Calculated properties

| Compound | Space group | System | Theory | Remark | m_e* [m_0] |
|---|---|---|---|---|---|
| ZrTiN2O | Cc | -3% biaxial strain in the (001) plane, other dimensions held | DFT-PBE | - | 1.03 |
| Li2TaSbO6 | #146 | - | DFT (LDA) | - | 0.74 |
| WMoSe2Te2 | #156 | +2% biaxial strain in the (0001) plane | rev-vdW-DF2 | - | 0.84 |
| WMoS2Se2 | #156 | -1% biaxial strain in the (0001) plane | PBE+D3(BJ) | - | 0.48 |
| Na3AgH4O4 | #8 | -2.25% uniaxial strain along [010] | DFT-PBEsol | - | 0.42 |
| MgSnO2 | #99 | at 2 GPa | r2SCAN+D3(BJ) | - | 1.15 |
| Mg2ZnO3 | P3m1 | -2.4% biaxial strain in the (0001) plane | DFT-PBEsol | - | 0.30 |
| KScTi2O6 | #123 | - | DFT-PBE | doubtful | 0.59 |
| PbCd3Se4 | #8 | +1.2% biaxial strain in the (100) plane | DFT (LDA) | doubtful: the k-points may have missed a band edge, or a crossing of bands | 0.28 |
| ordered Ti0.75Zr0.25O2 | #115 | - | DFT (r2SCAN) | - | 0.91 |
| Ta2O5 | Pmmn | +0.75% biaxial strain in the (001) plane | DFT-PBEsol | - | 0.41 |
| ordered Sn0.75Si0.25O2 | #25 | - | optB86b-vdW | - | 0.23 |
| Pb3SnTe4 | #123 | -1.2% biaxial strain in the (001) plane | DFT-PBE | - | 0.13 |
| Sr2HfTiO6 | #87 | - | DFT-PBEsol | doubtful | 0.76 |
| MgCu2SnS4 | I-4 | - | DFT-PBEsol | - | 0.09 |
| SnGeSSe | #6 | - | r2SCAN+rVV10 | - | 0.48 |
| demicheleite-(Br) (BiSBr) | - | +1.2% uniaxial strain along [010] | DFT (LDA) | - | 0.39 |
| YNbO4 | #115 | at 4 GPa | DFT-PBE | doubtful | 0.64 |
| Na3BiSbCl9 | P3m1 | - | DFT-PBE | - | 0.89 |
| HfZrTi2O8 | P2/m | - | DFT-PBE | - | 1.03 |
| Na2Be2AsSb | P-6m2 | - | PBE+D3(BJ) | - | 0.46 |
| KBSi2O6 | #19 | at 4.5 GPa | DFT-PBEsol | - | 0.51 |
| BaHfO2S | #123 | - | DFT (r2SCAN) | - | 0.42 |
| dolomite CaMgC2O6 | R-3 | - | mBJ | doubtful | 3.02 |